First-principles data

Crystal; Symmetry; Theory; Result
RuPt7; #225; r2SCAN; "plasma frequency 4.76 eV; rms Fermi velocity 2.95 ×10⁵ m/s; resistivity times mean free path 7.16 ×10⁻¹⁶ Ω m²"
Ba2Mn2NpN6; #166; r2SCAN; theoretical band gap 0.00 eV
TlCuHgCl5; C2/c; r²SCAN+U+rVV10; "field gradient Vzz (Tl) 6.78 ×10²¹ V/m²; field gradient's asymmetry (Tl) 0.25; field gradient Vzz (Cu) -17.2 ×10²¹ V/m²; field gradient's asymmetry (Cu) 0.01; quadrupole coupling size (Cu) 91.5 MHz; highest NQR line (Cu) 45.7 MHz"
La2PdCuGe2; #187; r2SCAN; "wavelength (dip in reflectance) 530 nm; reflectance (dip in reflectance) 31 %"
Zn2Mo3O8; #186; r²SCAN+U; "field gradient Vzz (Mo) -8.06 ×10²¹ V/m²; field gradient's asymmetry (Mo) 0.55; quadrupole coupling size (Mo) 4.29 MHz; highest NQR line (Mo) 1.22 MHz"
Fr2Cd2Te3; #12; r²SCAN+rVV10 shifted to the HSE06 gap; "refractive index at long wavelengths 2.42; electronic permittivity 5.86; refractive index at 589 nm 2.71; birefringence at long wavelengths 0.118; birefringence at 589 nm 0.340; onset of direct absorption at 1 per μm 1.74 eV"
Mo3CrB4; #44; r2SCAN; formation energy -0.49 eV per atom
Cs2NpSe3; #12; r²SCAN+rVV10; formation energy -1.59 eV per atom
C18H32Cl2N12O4Zn; #2; r²SCAN+rVV10; "mean Bader charge (Zn) 1.33 e; mean Bader charge (C) 0.62 e; mean Bader charge (O) -1.24 e; mean Bader charge (N) -1.33 e; mean Bader charge (H) 0.31 e; mean Bader charge (Cl) -0.77 e"
SrCa2P; #166; r²SCAN+rVV10; formation energy -0.74 eV per atom
strontium carbonate; #12; r2SCAN; "mean Bader charge (Sr) 1.70 e; mean Bader charge (C) 2.35 e; mean Bader charge (O) -1.35 e"
La4Y3ScS8; #166; r2SCAN; theoretical band gap 0.00 eV